crystal & symmetry & system & measured & method & remark & result \\
\hline
Rh4CuAl5 & P4/mmm & (101) surface, 11.6 Å film & - & SevenNet-0 (machine-learned potential) & - & surface energy 2.22 J/m2 \\
Y4HfZr2O12 & No. 2 & - & - & PBEsol & - & formation energy -3.69 eV/atom \\
Fe2CoNi & No. 160 & - & - & PBEsol & - & calculated band gap 0.00 eV \\
PtTe & P42/mmc & (101) surface, 13.6 Å film & - & HISS & - & electron affinity 4.64 eV \\
Ce2Cu2O2TeS & No. 74 & - & - & SevenNet-0 (machine-learned potential) & - & volume 17.8 Å³/atom \\
Zr2CuZn6 & - & thin (0001)-oriented layer, thickness ≈ 11 Å, indices referred to the ordered cell, Ag substituted for the outermost Zn & - & HSE06 & - & calculated band gap 0.00 eV \\
CsMg2Zn2As3 & No. 115 & Ba on the Cs site, 1/4 substitution & - & HSE06 & - & calculated widest gap near the Fermi level 1.374 eV; calculated gap between filled and empty levels 0.000 eV \\
LiZrCu3Au & No. 160 & - & - & PBEsol & - & formation energy -0.19 eV/atom \\
Mg6Rh2Pd & No. 164 & Zn on the Mg site (next to 3 Mg, 1 Pd and 3 Rh), 1/24 substitution & - & PBEsol & - & density of states within about 0.4 eV of the Fermi level 0.340 states/eV per atom \\
Cd4HgS3Te2 & Cm & neutral Te vacancy (site 1 of 2), 30-atom cell, from the pure elements & - & SevenNet-l3i5 (machine-learned potential) & - & formation energy 1.90 eV \\
Mg2C & Fm-3m & - & - & SG4 & - & volume 13.3 Å³/atom \\
Mn3GaN & No. 166 & - & Mn3GaN (cubic, Pm-3m): ordered moment = 2.34 μB (for Mn, 4.2 K) & PBEsol & - & largest spin moment on one atom 0.897 μB \\
Hf4C3(10-11) slab & No. 166 & 14.1 Å thick & - & r2SCAN & - & mean distance to the nearest neighbour 2.209 Å; distance between the film's outermost nuclei 13.30 Å; shortest distance between two atoms 2.026 Å \\
Cr2Hf2C3(001) slab & No. 12 & 14.5 Å thick & - & PBEsol & - & work function 4.12 eV \\
Cr4AuGaC2 & No. 187 & - & - & GAM & - & density of states within about 0.4 eV of the Fermi level 1.011 states/eV per atom \\
CaPdCuZn(11-20) slab & No. 160 & 8.5 Å thick & - & PBEsol & - & work function 3.92 eV \\
Ti6CSb2(111) slab & No. 225 & 19.1 Å thick & - & LDA & - & work function 3.80 eV \\
Ge5Si7 & No. 6 & C on the Ge site (site 1 of 5), 1/10 substitution & - & r2SCAN & - & lattice constant a 5.414 Å; lattice constant b 3.842 Å; lattice constant c 11.55 Å; mean distance from the doped site to its 4 nearest neighbours 2.019 Å; change in volume per atom -5.426 % \\
HfZr3Zn2In5 & No. 6 & - & - & PBEsol & - & longitudinal speed of sound in a polycrystal 4.555 km/s; transverse speed of sound in a polycrystal 2.603 km/s; elastic Debye temperature 316.4 K \\
Ta4GaAlC2 & No. 187 & - & - & PBEsol & - & elastic constant C33 338.8 GPa; elastic constant C44 160.1 GPa; Poisson's ratio (Hill average) 0.243; longitudinal speed of sound in a polycrystal 5.526 km/s; transverse speed of sound in a polycrystal 3.222 km/s; elastic Debye temperature 440.9 K \\
Ti6CuAl5 & Cmmm & Hf substituting for Ti (next to 6 Al, 2 Cu and 4 Ti), 1 in 18 & - & PET-OMAD-S (machine-learned potential) & - & substitution energy 0.19 eV \\
V2SiN2S2(11-20) slab & No. 187 & 7.5 Å thick & - & LDA & doubtful: it includes the strain energy of another functional's geometry & surface energy 2.00 J/m2 \\
VRuGa & No. 107 & Mn on the vanadium site, 1/9 substitution & - & r2SCAN & - & lattice constant a 3.021 Å; lattice constant c 8.889 Å; mean distance from the doped site to its 14 nearest neighbours 2.775 Å; change in volume per atom 0.135 % \\
SrMnZrN3 & - & thin (110)-oriented layer, thickness ≈ 9 Å, indices referred to the ordered cell, Ba substituted for the outermost Sr & - & PBEsol & - & largest spin moment on one atom 1.480 μB \\